Simulation summary

* amorphous In-Ga oxide (In:Ga = 1:2), O atom (neighbours Ga at 1.89 Å (which has 4 O), Ga at 2.01 Å (5 O), In at 2.16 Å (5 O), In at 2.37 Å (3 O); 4.93 Å from the defect) at an O vacancy holding one H (charge 0; as H on metal; the missing O was bonded to 2 In and 1 Ga; nearest metals Ga at 1.6 Å, In at 2.2 Å, In at 2.7 Å, Ga at 3.1 Å and Ga at 3.4 Å): HSE06 on r²SCAN geometries (remark: not checked against measurements; a learned potential made the glass; this form is never the stable one in HSE06) isotropic ¹⁷O hyperfine coupling -83.0 MHz, principal ¹⁷O hyperfine value (smallest in size) -71.0 MHz, principal ¹⁷O hyperfine value (middle in size) -72.0 MHz, principal ¹⁷O hyperfine value (largest in size) -105 MHz
* gas-phase reaction MoO2Br2 + Si(OH)(CH3)(OSiH3)2 → MoO2(OSi(CH3)(OSiH3)2)Br + HBr, second reactant: a molecular model of a silanol beside a methyl; surface modeled: a low-k organosilicate: r²SCAN-D4//ωB97X-D3(BJ) (remark: not checked against measurements) reaction enthalpy at 298 K -1.2 kJ/mol
* the gas-phase dissociative electron attachment e⁻ + CH2FCF3 → CF3CHF + H⁻, parent molecule: 1,1,1,2-tetrafluoroethane: CCSD(T)//ωB97X-D3(BJ) (remark: not checked against measurements) thermochemical threshold energy at 0 K 3.62 eV
* the reaction AlCpCl2* → AlCl2* + (Cp)* on Al-terminated γ-TiAl(110): r²SCAN+rVV10//rev-vdW-DF2 (remark: this method puts whole depositions too far uphill; the slab's lower magnetic state isn't used) reaction energy (each species adsorbed separately) 0.21 eV
* gas-phase dissociative ionization e⁻ + HfCp2(OMe) → HfCp(OMe)⁺ + Cp + 2 e⁻: PBE0-D3(BJ)//ωB97X-D3(BJ) (remark: not checked against measurements) thermochemical threshold energy at 0 K 10.15 eV
* a-InGaZnO (In:Ga:Zn = 1:3:2), Ga atom (with a share of the trapped electrons; neighbours O at 1.87, 1.89 and 1.94 Å; nearest metal Ga at 2.48 Å; 1.52 Å from the defect) at an O vacancy holding one H (charge -1; as H on metal; the missing O was bonded to 1 In and 2 Ga; nearest metals Ga at 1.5 Å, Ga at 1.7 Å, In at 2.7 Å, Zn at 3.1 Å and In at 3.5 Å): LAK ΔSCF on r²SCAN geometries (remark: not checked against measurements; a learned potential made the glass; metals trap two of the electrons, and in HSE06 such forms are almost never as stable as charge +1; without the cell's charged background, about 0.2 eV higher per unit of positive charge) core-level Ga 2p binding-energy shift (relative to its element's mean in the defect-free film) -0.45 eV
* hydroxylated α-Al2O3(0001), with 15.3 bridging OH per nm², O atom (in a molecule with no bond to the surface; bonded to H and C; accepting 2 H bonds from O, donating an H bond to O) of intact adsorbed iPrOH, coverage 0.73 per nm²: HSE06 ΔSCF on r²SCAN+rVV10 geometries core-level O 1s binding energy (from the vacuum level of the adsorbate-free surface, calibrated to one measured line) 536.52 eV, core-level O 1s binding-energy shift (relative to the substrate's own line) 2.37 eV
* aqueous Si etch reaction in which water assisted by NH2(CH2)2NH2 splits the Si-Si bond of the model cluster SiH2(SiH3)-SiH3, associative pathway, 3 additional explicit waters, etchant concentration 1 mol/L: ωB97M-V/SMD//B3LYP-D4 (remark: this method missed its lab check; in ωB97M-V/SMD it lies below a neighboring minimum, so is no barrier from that side) Gibbs energy of the third transition state relative to the separated reactants (H transfer, 25 °C) 61.9 kJ/mol